Computed values

Compound; Space group; Functional; Remark; Result
Co1 Ni3 Ru2 Si6; P4mm; MACE-MPA-0 (machine-learned potential); -; "elastic constant C44 102.3 GPa; ν (Hill average) 0.324"
CdHgZnTe3; P3m1; Stillinger-Weber (force field); -; "elastic constant C44 15.19 GPa; ν (Hill average) 0.327; polycrystalline longitudinal elastic wave velocity vl 3.274 km/s; S-wave velocity of the polycrystalline material 1.659 km/s; ΘD (elastic) 174.7 K"
Mn3FeCo2; P4/mmm; MACE-MPA-0 (machine-learned potential); -; "elastic constant C44 138.3 GPa; ν (Hill average) 0.243; polycrystalline longitudinal elastic wave velocity vl 5.873 km/s; S-wave velocity of the polycrystalline material 3.423 km/s; ΘD (elastic) 496.9 K"
O2 S1 Sb1 Zr4; P-6m2; SevenNet-l3i5 (machine-learned potential); doubtful: it relaxed to a cell whose proportions differ from the given one's by over 8%; "elastic constant C44 57.95 GPa; ν (Hill average) 0.383; polycrystalline longitudinal elastic wave velocity vl 5.603 km/s; S-wave velocity of the polycrystalline material 2.438 km/s; ΘD (elastic) 324.3 K"